Computed values

1. As₃GeHf₂ (P4̄m2), neutral arsenic-site vacancy (5-fold site), simulation box of 24 atoms: LDA electronic DOS in a window of about ±0.4 eV centered on the Fermi energy 0.319 states/eV per atom
2. AsBa₃P (Cmmm), selenium on the arsenic site (4-fold site), substituted fraction x = 1/6: r²SCAN (remark: doubtful: the cells may differ in a second way, such as a distortion that only some of them made, so their differences needn't come from the stated change) average distance from the dopant site to its 4 nearest neighbors 3.294 Å
3. C₄NbTa₄ (I4/m), boron on the carbon site, substituted fraction x = 1/16: r²SCAN electronic DOS in a window of about ±0.4 eV centered on the Fermi energy 0.339 states/eV per atom
4. Ag₃F₄LiSr₄Te₄ (I4̄2m): GGA-PBEsol formation energy per atom -2.05 eV/atom
5. Cr₂Mg₂O₇ (C2/m): HSE calculated band gap 1.01 eV
6. Sr2In2O5 (C2/m): mBEEF calculated band gap 2.33 eV
7. HfNbMn2 (Fm-3m), (110) surface, 6.5 Å film: r²SCAN (remark: doubtful: it includes the strain energy of another functional's geometry) E_surf 2.09 J m-2
8. AsNi₅Ti (P4/mmm), neutral arsenic antisite on the nickel site (10-fold site), relative to the pure elements, supercell of 28 atoms: r²SCAN formation energy 1.53 eV
9. Cs₄HgP₂ (R3̄m): DD-RSH-CAM calculated widest band gap in the vicinity of the Fermi level 1.917 eV, calculated energy of the lowest unoccupied state relative to the highest occupied state 1.917 eV
10. NbAu4 (I4/mmm), (001) surface, 10.2 Å film: HSE electronic DOS in a window of about ±0.2 eV centered on the Fermi energy 0.332 states/eV per atom
11. MgOZr₃ (Pm3̄m): BEEF-vdW calculated energy of the lowest unoccupied state relative to the highest occupied state 0.000 eV
12. Au4Sn (I4/m): PET-OMat-S (machine-learned potential) Voigt–Reuss–Hill shear modulus 12.02 GPa, Young's modulus (Voigt–Reuss–Hill average) 34.73 GPa, single-crystal elastic constant C11 114.4 GPa, single-crystal elastic constant C12 92.79 GPa, single-crystal elastic constant C13 101.8 GPa, single-crystal elastic constant C33 124.2 GPa